First-principles data

DFT (r2SCAN) predicts that RhPtSb2 (P-3m1, trigonal) has a resistivity at 300 K with current parallel to a of 19 uOhm cm and a resistivity parallel to c at 300 K of 27 uOhm cm. DFT (r2SCAN) gives YPdGa2 (Cmcm) a resistivity at 300 K with current parallel to a of 22 uOhm cm, a b-axis resistivity at 300 K of 24 uOhm cm and a resistivity parallel to c at 300 K of 23 uOhm cm. DFT (r2SCAN) predicts that YNi4Si (Cmmm, orthorhombic) has a resistivity at 300 K with current parallel to a of 19 uOhm cm, a b-axis resistivity at 300 K of 12 uOhm cm and a resistivity parallel to c at 300 K of 15 uOhm cm. PBEsol + spin-orbit coupling predicts that Sr3Al2Sn2 (Immm, orthorhombic) has a resistivity at 300 K with current parallel to a of 36 uOhm cm, a b-axis resistivity at 300 K of 54 uOhm cm and a resistivity parallel to c at 300 K of 310 uOhm cm. DFT (r2SCAN) gives LaPt2B (P6222, hexagonal) a resistivity at 300 K with current parallel to a of 60 uOhm cm and a resistivity parallel to c at 300 K of 36 uOhm cm. DFT (r2SCAN) gives La2NiGa10 (I4/mmm, tetragonal) a resistivity at 300 K with current parallel to a of 22 uOhm cm and a resistivity parallel to c at 300 K of 73 uOhm cm. DFT (r2SCAN) gives Zr3RhIrIn3 (P-6, hexagonal) a resistivity at 300 K with current parallel to a of 56 uOhm cm and a resistivity parallel to c at 300 K of 15 uOhm cm. DFT (r2SCAN) predicts that HoZn3 (Pnma, orthorhombic) has a resistivity at 300 K with current parallel to a of 34 uOhm cm, a b-axis resistivity at 300 K of 28 uOhm cm and a resistivity parallel to c at 300 K of 50 uOhm cm.